DFT results

zinc blende SiC; GGA-PBE; energy relative to the R3m structure: -0.21 meV/atom